Crystal & Symmetry & Case & Theory & Remark & Result \\
\hline
amorphous Al$_{2}$O$_{3}$ surface bearing 7.2 OH groups per nm² & - & reaction O-H* + WF6 → O-WF5* + HF at a full inhibitor layer of aniline (bound by aniline + OH* → C6H6N* + H2O; 4.5 per nm²), in-plane cell area 1.11 nm² & optB88-vdW//r²SCAN+rVV10 & not checked against measurements; one patch of a glass that a learned potential made; the slab has a lower form & overall reaction energy, separated reactants to separated products 0.81 eV \\
Cu-Al compound CuAl$_{2}$ & I4/mcm & unsupported 0.99-nm-thick nanosheet with (110) faces, made, 9-layer slab, Al-terminated on both sides, outermost Al–Al interlayer spacing 1.35 Å before relaxation, ordered O adlayer on the top surface at 4.9 atoms/nm² & PBEsol on rescaled r²SCAN geometries & this method missed its lab check on elements' work functions & WF (avg. of top and bottom faces) 4.91 eV \\
gas-phase dissociative ionization e⁻ + SnH2(OMe)2 → SnH2(OMe) + OCH3⁺ (rearranged) + 2 e⁻ & - & - & CCSD(T)//ωB97X-D3(BJ) & not checked against measurements & 0 K thermochemical threshold energy 10.62 eV \\
Al(100) + 0.8 H/nm² (adsorbed on the bare surface) & - & 1.27 nm² slab cell & rev-vdW-DF2//r²SCAN+rVV10 & r2SCAN+rVV10 missed its lab check on level shifts & E$_{vac}$ − E$_{F}$ 4.43 eV; Φ(modified) − Φ(unmodified) -0.01 eV \\
random zinc-blende Cd0.917Zn0.083Te alloy & - & - & DFT (r2SCAN) & - & a-axis lattice constant 6.519 Å; ⟨d(Cd-Te)⟩ 2.837 Å; ⟨d(Te-Zn)⟩ 2.675 Å \\
single W atom on suspended single-layer InSe with one V_Se in the top face & - & landing site for approach from below & r²SCAN+rVV10 & this method missed its lab check & height relative to the layer mid-plane (negative below) -3.48 Å \\
slab model of the orthorhombic Pca21 ZrO$_{2}$ (110) surface (free-standing, 8 cation layers) & - & P ∥ c, 3 × (O → NH) per face, 37 Å² cell & HSE06 on r²SCAN+rVV10 geometries & not checked against measurements; sensitive to the arrangement of H & unsigned vacuum potential jump ΔV$_{vac}$ between opposite faces 0.53 eV; shift in bulk-based ionization potential from the bare-slab value (averaged over both surfaces) -0.29 eV \\
amorphous SiO2 with 4.1 OH per nm², carrying the product of O-H* + MoCp2H2 → O-MoH(C5H5)2* + H2 & - & reaction MoH(C5H5)2* + H2 → MoH2(C5H5)2* + H* (with that H on an atom that held the fragment), in-plane cell area 1.45 nm² & optB88-vdW//r²SCAN+rVV10 & not checked against measurements; an approximate top, which may be no true saddle; one patch of a glass that a learned potential made; the precursor's own reaction is doubtful; the slab has a lower form & energy barrier with respect to the adsorbed state 1.22 eV; ΔE$_{TS}$ (vs. separated reactants) 1.06 eV \\